| Formula | Space group | System | Method | Remark | Result |
|---|---|---|---|---|---|
| 4H-carborundum | - | Mg on the Si site complexed with a Si antisite on the C site, 4H polytype, charge 0, on the Si site with 4 C at 1.88 to 1.89 Å and the C site with 4 Si at 1.89 Å, atom: Si with 3 Si at 2.20 Å and 1 Mg at 2.44 Å, part of the defect | PBEsol ΔSCF on r2SCAN geometries | such values missed their lab check; the frozen core may make Si's shifts 10 to 20% too large; less sure, as charge may have moved towards the hole | Si 2p BE shift referenced to the mean over Si sites in the pristine host -1.63 eV |
| ordered Hf0.5Zr0.5O2 | Pc, #7 | La on the Zr site complexed with Sr on the Hf site, polar orthorhombic phase, Hf and Zr in alternate (001) planes, charge 0, spin 1/2, about C1 symmetry, nucleus: La with 8 O at 2.20 to 2.91 Å, part of the defect, 4.7 Å from the atom with the most spin | DD-PBE0 on HSE06 geometries | the defect's images may have set the spin's place; the isotropic part lacks core polarization | ¹³⁹La Fermi contact hyperfine coupling 19.0 MHz; ¹³⁹La dipolar hyperfine term A_dip (A∥ = A_iso + 2A_dip) 12.6 MHz |
| HfF4(100) surface | - | ligand transfer F* + Al(CH3)3 → CH3* + AlF(CH3)2, which hands CH3 to a top Hf atom (originally bonded to 6 F; already with 1 CH3 in place of as many F), lateral cell area of 1.52 nm² | HSE06-D3(BJ)//r2SCAN+rVV10 | r2SCAN+rVV10 missed its lab check on barriers; a higher saddle may lie on the way; a lower path may exist; a more strongly bound state lies off this path; the product has a lower form; the saddle may be that of another motion | max_(i<j) (Ej − Ei) along the reaction path, including desorption 2.03 eV |
| hydroxylated monoclinic HfO2(-111), with 2.3 terminal OH and 2.3 bridging OH per nm² | - | reaction Fe(CO)5 → Fe(CO)4* + CO (neutral ligand's displacement), 1.31 nm² cell | r2SCAN+rVV10 | not checked against measurements | Ea (relative to the adsorbed state) 1.37 eV; ΔE‡ measured from the infinitely separated reactants 0.44 eV; Ea,rev (from adsorbed products) 0.59 eV; ΔE‡_overall, largest rise from any state to a subsequent one, desorption step included 1.42 eV |